GGA-PBEsol gives monoclinic AlGa5P2Sb4 in C2, #5 (-2.4% biaxial strain in the (001) plane) a directionally averaged hole effective mass (harmonic mean) of 0.115 m0, a ΔE vs. the undeformed cell of 9.797 meV atom⁻¹ and an average in-plane stress (σxx + σyy)/2 (tensile > 0) of -2.571 GPa.
SG4 gives Sb2Ga3As5 in Imm2 a directionally averaged hole effective mass (harmonic mean) of 0.257 m0.
GGA-PBEsol gives monoclinic HfSi3O8 in C2/m, #12 a directionally averaged hole effective mass (harmonic mean) of 1.525 m0.
GGA-PBEsol gives rhombohedral NbKO3 in R3m, #160 (+0.75% shear strain between [11-20] and [1-100]) (remark: doubtful) a directionally averaged hole effective mass (harmonic mean) of 1.584 m0.
DFT-LDA predicts that cubic TiAu3NaTe4 in P-43m, #215 has a directionally averaged hole effective mass (harmonic mean) of 0.323 m0.
DFT-LDA predicts that C22H8NiO6S12 in P21/c (at 1.5 GPa) (remark: doubtful: the cell isn't fully relaxed) has a directionally averaged hole effective mass (harmonic mean) of 1.233 m0.
r²SCAN gives MgBeZn4S6 in Cm (+2% uniaxial strain along [100], other dimensions held) a directionally averaged hole effective mass (harmonic mean) of 0.629 m0, a ΔE vs. the undeformed cell of 2.775 meV atom⁻¹ and a longitudinal stress in uniaxial tension (+) or compression (−) of 2.436 GPa.
TASK gives cubic C12O12Ru4S4 in I-43m, #217 (at 4.5 GPa) (remark: doubtful) a directionally averaged hole effective mass (harmonic mean) of 3.978 m0.
DFT-LDA predicts that CdHfO3 in R-3 (remark: doubtful) has a directionally averaged hole effective mass (harmonic mean) of 1.255 m0.
r²SCAN predicts that orthorhombic BiCN2F in Cmcm, #63 has a directionally averaged hole effective mass (harmonic mean) of 0.585 m0, a polycrystalline shear modulus in the Voigt-Reuss-Hill approximation of 41.43 GPa, a VRH Young's modulus of 104.8 GPa, a Poisson's ratio (Voigt–Reuss–Hill average) of 0.265 and a polycrystalline longitudinal sound velocity of 4.319 km s⁻¹.
GGA-PBEsol gives cubic HfAg3NaTe4 in P-43m, #215 (+0.8% uniaxial strain along [001]) a directionally averaged hole effective mass (harmonic mean) of 0.459 m0, a ΔE vs. the undeformed cell of 0.151 meV atom⁻¹ and a longitudinal stress in uniaxial tension (+) or compression (−) of 0.237 GPa.
GLLB-SC gives tetragonal Mg2Pb2SSe3 in P4mm, #99 (+1.5% biaxial strain in the (110) plane) a directionally averaged hole effective mass (harmonic mean) of 0.282 m0.
TPSS gives SrBi2TiO6 in R3 (at 6 GPa) a directionally averaged hole effective mass (harmonic mean) of 2.523 m0.
r2SCAN+rVV10 gives triclinic C4H8N2O2Se in P-1, #2 (+1.5% uniaxial strain along [010]) (remark: doubtful) a directionally averaged hole effective mass (harmonic mean) of 3.656 m0.
r²SCAN gives triclinic C9H7As3 in P-1, #2 a directionally averaged hole effective mass (harmonic mean) of 1.726 m0.
r²SCAN gives NaInHfF6 in P312 (remark: doubtful) a directionally averaged hole effective mass (harmonic mean) of 1.872 m0.
N12 gives K4AuCuAsP in Cm (at 1 GPa) a directionally averaged hole effective mass (harmonic mean) of 1.828 m0.
mTASK predicts that tetragonal InCs2H5 in P4/mmm, #123 (+2% uniaxial strain along [110]) (remark: doubtful: the differences between the cells may be largely numerical noise or rounding) has a directionally averaged hole effective mass (harmonic mean) of 1.461 m0.
r²SCAN gives rhombohedral ordered Cd0.8Zn0.2S in R3m, #160 (+0.8% biaxial strain in the (0001) plane) a directionally averaged hole effective mass (harmonic mean) of 0.390 m0, a ΔE vs. the undeformed cell of 0.812 meV atom⁻¹ and an average in-plane stress (σxx + σyy)/2 (tensile > 0) of 0.813 GPa.
r²SCAN gives triclinic KRbH2S2O6 in P1, #1 (+3% uniaxial strain along [001], other dimensions held) (remark: doubtful) a directionally averaged hole effective mass (harmonic mean) of 4.641 m0.
DFT-LDA predicts that Ruddlesden–Popper Ti2Sr3O7 in I4/mmm, #139 has a directionally averaged hole effective mass (harmonic mean) of 1.341 m0.
r²SCAN predicts that orthorhombic LiO in Cmce, #64 has a directionally averaged hole effective mass (harmonic mean) of 1.877 m0.
GGA-PBEsol gives MnNiTe2O8 in P-3m1 a directionally averaged hole effective mass (harmonic mean) of 0.935 m0 and a largest local magnetic moment (spin contribution) of 2.441 μB.
GGA-PBEsol predicts that rock-salt NaF in Fm-3m (-1.6% biaxial strain in the (001) plane) has a directionally averaged hole effective mass (harmonic mean) of 2.287 m0, a ΔE vs. the undeformed cell of 3.055 meV atom⁻¹ and an average in-plane stress (σxx + σyy)/2 (tensile > 0) of -2.112 GPa.